[r2SCAN] amorphous In-Ga oxide (In:Ga = 1:5), Ga atom (bonded to 4 O; 2.44 Å from the defect) at interstitial H (charge -1; as H on metal; nearest metals Ga at 1.6 Å, Ga at 2.3 Å, Ga at 2.4 Å, Ga at 2.8 Å and Ga at 3.0 Å) (remark: such values missed their lab check; a learned potential made the glass; usually not the lowest form at this charge): ⁷¹Ga quadrupole coupling C_Q (eQV_zz/h) = -16.5 MHz, η (EFG) = 0.21
[r2SCAN] amorphous Ga2O3 (a-Ga2O3), Ga atom (bonded to 4 O; 2.68 Å from the defect) at interstitial H (charge +1; as a hydroxyl; nearest metals Ga at 2.5 Å, Ga at 2.5 Å, Ga at 2.7 Å, Ga at 2.9 Å and Ga at 3.1 Å) (remark: such values missed their lab check; a learned potential made the glass): ⁷¹Ga quadrupole coupling C_Q (eQV_zz/h) = -18.7 MHz, η (EFG) = 0.14
[LAK on r2SCAN geometries] indium gallium oxide (amorphous, 1 In per 2 Ga), Ga atom (bonded to 4 O; 2.50 Å from the defect) at interstitial H (charge -1; as a hydroxyl; nearest metals Ga at 2.4 Å, Ga at 2.5 Å, Ga at 2.7 Å, Ga at 2.8 Å and In at 3.2 Å) (remark: such values missed their lab check; a learned potential made the glass; it may ionize in a larger cell; metals trap two of the electrons, and in HSE06 such forms are almost never as stable as charge +1): ⁷¹Ga quadrupole coupling C_Q (eQV_zz/h) = -16.2 MHz